DFT results

compound	symmetry	method	remark	magnetic moment [μB per atom]
Ba2RhGa	R3m	r2SCAN+rVV10	the magnetic order is undecided	0.1